First-principles data

VSi3C4 (space group R3m), on the lattice of NbSi3C4 by r2SCAN -> computed energy gap 0.00 eV